First-principles data

Compound & Symmetry & Method & Energy released on reaction with solid magnesium [eV per Mg atom] & First-step mass gain due to Mg uptake [%] \\
\hline
CN2Ta6 & P-31c, no. 163 & r2SCAN+rVV10 & 0.00 & 0.0 \\